Calculated properties

HSE run on AsCsCu (#12), neutral Cu(As) center, 36-atom host supercell, chemical potentials taken from the elemental phases (remark: doubtful: it includes the strain energy of another functional's geometry) finished: defect formation energy = 1.74 eV
GGA-PBEsol run on InIrNiSc (#216), neutral Ni(Sc) center, 32-atom host supercell, chemical potentials taken from the elemental phases finished: defect formation energy = 2.23 eV
GGA-PBEsol run on FeNiSnO4 (Imma), neutral Ni-on-Sn antisite, 28-atom cell, from the pure elements (remark: doubtful: the run may have ended in a false, metastable or unconverged electronic or spin state) finished: defect formation energy = 0.71 eV
HSE run on PdPtRhSn (#47), neutral Pt(Sn) center, 32-atom host supercell, chemical potentials taken from the elemental phases (remark: doubtful: it includes the strain energy of another functional's geometry) finished: defect formation energy = 2.74 eV
GGA-PBEsol run on Ba7Bi3O2 (I4/mmm), neutral B interstitial, 24-atom cell, from the pure elements finished: defect formation energy = 2.17 eV
PET-OMAD-S (machine-learned potential) run on Sb₅SeY₆ (#12), neutral Nᵢ center, 36-atom host supercell, chemical potentials taken from the elemental phases finished: defect formation energy = 0.05 eV
GGA-PBEsol run on Mn₂O₇V₂ (#2), neutral v(O) center (4-fold site), 66-atom host supercell, chemical potentials taken from the elemental phases finished: defect formation energy = 4.45 eV
HSE run on GeMo₃Nb₃Sn (#146), neutral Nᵢ center, 32-atom host supercell, chemical potentials taken from the elemental phases (remark: doubtful: it includes the strain energy of another functional's geometry) finished: defect formation energy = 0.78 eV